Computed values

substitutional P on the Sc sublattice at the Al₃Sc(111)/Si-terminated 3C-SiC(111) coincidence interface, solute coverage 1 atom per 1.16 nm², 4:13 coincidence cell, 13.9° rotation, SiC strained 4.1% and 4.1%
functional: DFT (PBEsol)
remark: the same calculation in r2SCAN missed its lab check; an idealized interface, with no sites tried inside the SiC; the conductor would break within itself first; includes a transfer of charge that parted faces wouldn't have
ΔW_sep per solute atom (Rice-Wang), solute on the SiC fracture surface, negative for embrittlement: -0.23 eV